Computed values

According to r2SCAN+D3(BJ)-ATM, HgZnS2 (R3m) has a computed bandgap energy of 0.62 eV.

According to HISS+SOC, ordered GaP0.25As0.5Sb0.25 (R3m, rhombohedral) has a computed bandgap energy of 0.60 eV.

According to PET-OMat-S (machine-learned potential), LaNi2Ga (P63/mmc, hexagonal) has an incompressibility of 81 GPa.

At the PET-OMat-S (machine-learned potential) level, SrCo2B2N (I4/mmm, tetragonal) (under 5 GPa pressure) shows a wavenumber of the lowest-lying optical phonon at the Brillouin zone centre (negative if imaginary) of 156.3 cm-1.

At the DFT-HSE06 level, Hg5Cu (P4/mmm, tetragonal) shows an E_form of 0.07 eV atom⁻¹.

According to DFT-PBEsol, Mg5S2Se3 (Imm2) has an electron effective mass of 0.21 m0.

According to PET-OMat-S (machine-learned potential), NbW4VC6 (P-6m2, hexagonal) has a wavenumber of the lowest-lying optical phonon at the Brillouin zone centre (negative if imaginary) of 63.38 cm-1.

According to r2SCAN+D3(BJ)-ATM, ZrOHI (R-3m, rhombohedral) (under 2 GPa pressure) has a computed min. direct gap of 2.563 eV.

At the DFT-HSE06 level, Hf4NiGe (I422, tetragonal) shows a computed bandgap energy of 0.00 eV.

At the DFT-HSE06 level, LaFeF6 (Fm-3m, cubic) ((110)-plane biaxial strain: -1.6%) shows a D_calc of 3.356 g/cc, a mean NN distance of 1.970 Å, a shortest Fe nearest-neighbour distance of 1.909 Å, a first-shell Fe bond distance (max.) of 1.936 Å and a lattice strain Δd/d_0 of the (110) planes of 1.577 %.

At the r2SCANh level, MgCuP (F-43m) shows a computed bandgap energy of 1.70 eV.

According to SevenNet-l3i5 (machine-learned potential), InGaSSe2 (Cc, monoclinic) has an aggregate shear-wave velocity V_S of 1.346 km/s and a Debye temperature Θ_D from the average sound velocity of 141.4 K.